Y2MgTe4 in Pnma by hybrid DFT (HSE06) => calculated direct gap Eg^dir 1.96 eV
BaBe2As2 in I4/mcm, (112) surface by r²SCAN+rVV10 => surface energy γ 0.66 J m⁻²